DFT results

formula & space group & theory & silicon 3p occupation number per atom & Si 3p-band center vs. E$_F$ (occupied states) [eV] \\
\hline
Y3Ge3Si2 & P-62m & DFT-r2SCAN & 2.8 & -4.06 \\